r²SCAN+SOC run on BaMgAg (100) (space group No. 139), 9.4 Å film (remark: doubtful) finished: density of states within about 0.2 eV of the Fermi energy = 0.622 states/eV per atom